First-principles data

| crystal | symmetry | case | functional | remark | result |
|---|---|---|---|---|---|
| gaseous CH | - | name: methylidyne | binary-encounter-Bethe (BEB) theory on G0W0 levels//ωB97X-D3(BJ) | not checked against measurements | σ_ion (total, electron impact, 100 eV) 2.46 Å²; σ_ion (total, electron impact, 200 eV) 1.92 Å²; σ_ion (total, electron impact, 500 eV) 1.11 Å²; σ_ion (total, electron impact, 1000 eV) 0.669 Å² |
| Al₂Au | Fm3̄m, No. 225 | vacancy-assisted Sn migration, occupying the Al lattice site, associated with a missing Al atom | optB86b-vdW on r2SCAN geometries | the same calculation in r2SCAN missed its lab check | E_a for diffusion at constant c_v 0.56 eV |
| bare monoclinic ZrO2(-111) | - | C atom (in C4H9S; bonded to 2 H, C and S) of reacted BuSH (split into C4H9S (on Zr) and H (on O)), coverage 0.75 per nm² | HSE06 ΔSCF on r2SCAN+rVV10 geometries | its lab check passed, but had no case like this; other products may be lower | binding energy E_b of the carbon 1s level with respect to the vacuum level of the surface without adsorbates (calibrated to one measured line) 289.97 eV |
| amorphous In-Zn mixed oxide with a molar In-to-Zn ratio of 1:5 | - | In atom (bonded to 5 O at 2.02 to 2.26 Å), quenched structure 6, no defects | LAK on r2SCAN geometries | such values missed their lab check, which had only other elements; a learned potential made the glass | C_Q(¹¹⁵In) -284 MHz |
| monoclinic HfO₂ | P2₁/c, No. 14 | N interstitial defect paired with a substitutional Nb impurity at the Hf site, charge +1, spin 1/2, about C1 symmetry, nucleus: Nb with 7 O at 1.98 to 2.29 Å and 1 N at 2.09 Å, part of the defect, 2.09 Å from the atom with the most spin | HSE06 | not checked against measurements; this charge is never the stable one; the sign means little, as η is near 1 | ⁹³Nb quadrupole coupling constant e²Qq/h 67.8 MHz; η_EFG 1 |
| GaP | F4̄3m, No. 216 | V_Ga at the Ga core of the 30° Shockley partial dislocation, Burgers vector 1/6⟨112⟩, line along ⟨110⟩, glide plane (111), core structure: glide set, with its core atoms paired along the line, one defect per 15.4 Å of line | r2SCAN | this method missed its lab check in Si; includes the potential of a charged line, which depends on the cell | segregation energy from the bulk (charge state -2) to the dislocation core (charge state -1), Fermi level at mid-gap, sign chosen so that positive means attraction 1.79 eV; dislocation binding energy of the defect with charge +2, positive if attractive 2.31 eV; dislocation binding energy of the defect with charge +1, positive if attractive 1.79 eV; dislocation binding energy of the defect with charge -1, positive if attractive 2.13 eV |
| amorphous In-Zn mixed oxide with a molar In-to-Zn ratio of 5:1 | - | O atom (bonded to 4 In at 2.10 to 2.27 Å), quenched structure 7, no defects | r2SCAN with semicore states | such values missed their lab check; a learned potential made the glass | ¹⁷O quadrupolar coupling constant C_Q 1.93 MHz |
| non-crystalline In–Ga–Zn oxide with [In]:[Ga]:[Zn] = 2:1:2 | - | O atom (bonded to 1 In, 1 Ga and 2 Zn; 3.24 Å from the defect) at interstitial H (charge -1; as H on metal; nearest metals In at 1.8 Å, Zn at 1.9 Å, Ga at 2.7 Å, Zn at 2.8 Å and In at 3.6 Å) | LAK on r2SCAN geometries | such values missed their lab check; a learned potential made the glass; usually not the lowest form at this charge; includes a lasting rearrangement of the glass | ¹⁷O quadrupolar coupling constant C_Q -3.76 MHz |